First-principles data

* Ba₆PdAg₅ intermetallic (No. 12), neutral palladium self-interstitial (Pdᵢ), supercell size: 36 atoms: vdW-DF2 density of states within about 0.4 eV of the Fermi energy 0.746 states/eV per atom
* Ti₃Pd₅ intermetallic (No. 123): rMS-RPBEl density of states within about 0.4 eV of the Fermi energy 0.683 states/eV per atom
* TiHfTaSe₆ (titanium hafnium tantalum selenide) (No. 156), neutral tantalum self-interstitial (Taᵢ), supercell size: 36 atoms: HSE06+D3(BJ) density of states within about 0.4 eV of the Fermi energy 0.283 states/eV per atom
* SrMgAl3Si (P3m1): vdW-DF2 density of states within about 0.4 eV of the Fermi energy 0.371 states/eV per atom
* HfRh2Ga (I4/mmm), neutral Hf vacancy, 32-atom cell: mTASK density of states within about 0.4 eV of the Fermi energy 0.311 states/eV per atom
* TaWSSe3 (P-3m1), neutral Cu interstitial, 36-atom cell: r2SCAN density of states within about 0.4 eV of the Fermi energy 0.365 states/eV per atom
* ordered RuGe₀.₅Si₀.₅ (No. 225): PBEsol density of states within about 0.4 eV of the Fermi energy 0.198 states/eV per atom
* Y₂PdAg intermetallic (No. 225), gold on the silver site (AuAg), 1 out of 8: HSE12 density of states within about 0.4 eV of the Fermi energy 0.526 states/eV per atom
* EuCuSb (europium copper antimonide) (No. 194): HSE12 density of states within about 0.4 eV of the Fermi energy 0.044 states/eV per atom, electron spin polarization in an energy window around EF 79.61 %, maximum atom-resolved spin moment 6.982 Bohr magnetons
* Sc2Rh4ZnSn (R-3m): r2SCAN+rVV10 density of states within about 0.4 eV of the Fermi energy 0.281 states/eV per atom
* C5 Si2 Ti1 W2 (No. 160), boron on the carbon site (BC) (site 3 of 5), 1 out of 20: r2SCAN density of states within about 0.4 eV of the Fermi energy 0.353 states/eV per atom
* MnIrCoGe (F-43m), Fe substituting for Ir, 1 in 8: PBEsol density of states within about 0.4 eV of the Fermi energy 0.388 states/eV per atom, electron spin polarization in an energy window around EF 66.63 %, total magnetization of the cell 39.01 Bohr magnetons, maximum atom-resolved spin moment 3.215 Bohr magnetons
* Hf₅In₃ intermetallic (No. 193), neutral hafnium self-interstitial (Hfᵢ), supercell size: 32 atoms: PBEsol density of states within about 0.4 eV of the Fermi energy 0.884 states/eV per atom
* khatyrkite (Al₂Cu), antimony on the aluminum site (SbAl), Sb doping level: 6.25%: HSE06 density of states within about 0.4 eV of the Fermi energy 0.255 states/eV per atom
* Zr₂PdGe₂ (zirconium palladium germanide) (No. 12): r2SCAN density of states within about 0.4 eV of the Fermi energy 0.455 states/eV per atom
* IrCu₂Al₉ intermetallic (No. 123), neutral vacancy on the copper sublattice (VCu), supercell size: 48 atoms: r2SCAN density of states within about 0.4 eV of the Fermi energy 0.319 states/eV per atom